{"compound": "amorphous SiOₓ with x = 1.5 (modelled as Si44O66)", "system": "reaction Si-O + NH3 → Si-NH2 + H-O of one molecule with one Si-O bond, at one 1.63 Å bond picked for a low transition state, with the attacked Si bonded to 3 O and 1 Si, and the leaving O to 2 Si at an angle of 157° to the bond, at the transition state", "method": "r²SCAN+rVV10", "remark": "the glass is a bond-switching model; the highest of 2 saddles; a higher saddle may lie on the way", "Bader charge of the attacked Si [e]": 2.01, "Bader charge of the leaving O [e]": -1.56, "Bader charge of the molecule's N [e]": -1.53, "Bader charge of the transferred H [e]": 0.54}
{"compound": "amorphous silicon oxycarbide with 9% C and no H (modelled as Si42C10O64)", "system": "reaction Si-C + CH3OH → Si-OCH3 + H-C of one molecule with one Si-C bond, at one 1.93 Å bond picked as typical, with the attacked Si bonded to 2 O and 2 C, and the leaving C to 4 Si at angles of 109°, 113° and 117° to the bond, before the molecule comes", "method": "r²SCAN+rVV10", "remark": "the glass is a bond-switching model", "Bader charge of the attacked Si [e]": 2.99, "Bader charge of the leaving C [e]": -2.75}
{"compound": "amorphous SiC:H with a hydrogen content of 42 at.% (simulation cell Si40C44H60)", "system": "reaction Si-H + CH3OH → Si-OCH3 + H2 of one molecule with one Si-H bond, at one 1.48 Å bond picked as typical, with the attacked Si bonded to 1 H, 1 C and 2 Si, and the leaving H to 1 Si, with the molecule beside it, before it reacts", "method": "r²SCAN+rVV10", "remark": "the glass is a bond-switching model", "Bader charge of the attacked Si [e]": 1.03, "Bader charge of the leaving H [e]": -0.66, "Bader charge of the molecule's O [e]": -1.20, "Bader charge of the transferred H [e]": 0.61}
{"compound": "non-crystalline MgSiO3", "system": "reaction Si-O + HCl → Si-Cl + H-O of one molecule with one Si-O bond, one 1.57 Å Si–O bond chosen for a low transition state, attacked Si bonded to 4 O, leaving O bonded to 1 Si and 1 Mg at 117° to the bond, in the product", "method": "r²SCAN+rVV10", "remark": "a learned potential made the glass; other bonds change too; the molecule splits at another bond first; the attacked bond doesn't fully break", "Bader charge of the attacked Si [e]": 3.20, "Bader charge of the leaving O [e]": -1.49, "Bader charge of the molecule's Cl [e]": -0.81, "Bader charge of the transferred H [e]": 0.65}